Simulation summary

[r2SCAN] YNbON2 (Pmc21): electron DOS effective mass = 3.0 mₑ, effective density of states for electrons at room temperature = 1.3e+20 cm⁻³, CB1–CB2 separation = 0.41 eV, effective mass of a hole (m*h) = 1.2 mₑ, mdh* = 2.4 mₑ, VB effective density of states at room temperature = 9.6e+19 cm⁻³
[r2SCAN] ordered Ba0.5Sr2.5Ga2 (C2/m): plasma frequency = 2.14 eV, root-mean-square Fermi velocity = 2.98 ×10⁵ m/s, λ × ρ0 = 36.7 ×10⁻¹⁶ Ω m², smallest principal plasma frequency = 1.67 eV, maximum plasma energy ħω_p = 2.65 eV, resistivity scaling figure of merit ρλ for the best axis = 26.1 ×10⁻¹⁶ Ω m²
[r2SCAN+rVV10] Cs2Se2Cl (C2/m): calculated band gap = 0.0 eV
[r2SCAN+rVV10] C4H14F6N2O6P2U2 (P21/c): VB effective density of states at room temperature = 7.9e+20 cm⁻³, valence-band separation Ev1 − Ev2 within the VBM spin channel = 0.00 eV, energy separation between the spin-up and spin-down valence-band maxima = 2.79 eV
[r2SCAN] KTiTaO5 (Pnma): calculated direct band gap with SOC = 3.65 eV
[r2SCAN] HoGa6 (P4/nbm): ρλ product along the least favorable axis = 44.0 ×10⁻¹⁶ Ω m²
[r2SCAN] TiCuZnGa (Pmmm): average Bader volume per Ti atom = 10.6 Å3, average Bader volume per Cu atom = 14.8 Å3, average Bader volume per Zn atom = 14.6 Å3, average Bader volume per Ga atom = 16.7 Å3
[r2SCAN+rVV10] Zr2AsTe2 (R-3m): rigidity modulus = 28.4 GPa, elastic modulus = 69.9 GPa, Poisson's coefficient ν = 0.23, ρ_calc = 6.50 g/cc, bulk modulus under hydrostatic loading = 39.0 GPa, universal anisotropy factor AU = 1.5
[r2SCAN] MoAl6 (Cmcm): main component Vzz of the EFG tensor at Mo = -2.20 ×10²¹ V/m², quadrupole asymmetry parameter for molybdenum = 0.54, absolute value of eQV_zz/h at the molybdenum nucleus = 1.17 MHz, max. NQR freq. (Mo) = 0.334 MHz
[r2SCAN+rVV10] SeS (C2): C46 = 0.0 GPa
[HSE06] La2Ni4Sb3As (P-4m2): calculated band gap = 0.0 eV
[r2SCAN] Zr2ZnGa3 (Fmmm): plasma frequency = 4.01 eV, root-mean-square Fermi velocity = 6.12 ×10⁵ m/s, λ × ρ0 = 19.4 ×10⁻¹⁶ Ω m², smallest principal plasma frequency = 2.46 eV, maximum plasma energy ħω_p = 6.00 eV, resistivity scaling figure of merit ρλ for the best axis = 9.14 ×10⁻¹⁶ Ω m²
[r2SCAN+rVV10] Pt2SbTe (R3m): reflectivity for light of wavelength 450 nm = 56 %, reflectivity for light of wavelength 550 nm = 64 %, reflectivity for light of wavelength 633 nm = 68 %, reflectivity for light of wavelength 650 nm = 69 %
[r2SCAN] ZrNb2Ge (Cmcm): real relative permittivity (n² − k²) at 633 nm = -2.7, ε″(633 nm) = 23
[r2SCAN] Pd4Cu (I4/mmm): reflectivity for light of wavelength 450 nm = 64 %, reflectivity for light of wavelength 550 nm = 67 %, reflectivity for light of wavelength 633 nm = 71 %, reflectivity for light of wavelength 650 nm = 71 %
[r2SCAN] Ba2Rh4Sn3Bi (P-4m2): ΔEf = -0.6 eV/atom